* tetragonal PtCo₂Ti [P4₂/mmc]: v2-sregTM density of electronic states g(E) within roughly 0.4 eV on either side of the Fermi level 0.710 states/eV per atom, spin polarisation near the Fermi level -53.89 %, largest atomic spin magnetic moment 1.169 μ_B